DFT results

DFT-r2SCAN gives an H atom (neighbours Ga at 1.61 Å (which has 3 O), In at 2.09 Å (5 O); nearest O at 2.52 and 2.66 Å) at an O vacancy holding one H (charge +1; as H on metal; the missing O was bonded to 2 In and 1 Ga; nearest metals Ga at 1.9 Å, In at 2.3 Å, In at 2.6 Å, In at 3.2 Å and In at 3.4 Å) in amorphous ternary oxide containing indium and gallium in a mole ratio of 2 to 1 (remark: such values missed their lab check, which had only other elements; a learned potential made the glass) a NQCC C_Q for ²H of 0.072 MHz and an electric field gradient asymmetry parameter of 0.23.